First-principles data

Crystal & Space group & Case & Functional & Remark & N(E) within ~0.4 eV of E$_F$ [states/eV per atom] \\
\hline
NbHf$_2$SiO$_8$ & P$\bar{4}$m2, No. 115 & at 1.5 gigapascals & r2SCAN meta-GGA & doubtful & 0.222 \\